[DFT-r2SCAN] orthorhombic SnSi11 (C222), neutral vacant Si site (VSi) (site 4 of 5), Sn-rich limit, 24-atom supercell: energy of formation = 3.60 eV